First-principles data

WC gives the (010) Tl2Se3 surface (#15) (6.3 Å thick film) (remark: doubtful: it includes the strain energy of another functional's geometry) a surface energy of 0.20 J/m2.
r2SCAN meta-GGA predicts that the (111) Ti2Rh6B surface (#225) (4.5 Å thick film) has a surface energy of 2.40 J/m2.
HISS predicts that the (100) TlNbOF4 surface (#5) (9.3 Å thick film) (remark: doubtful: it includes the strain energy of another functional's geometry) has a surface energy of 0.09 J/m2.
r2SCAN+D4 predicts that the (010) Ga3Al2N2P3 surface (#8) (5.3 Å thick film) has a surface energy of 1.22 J/m2.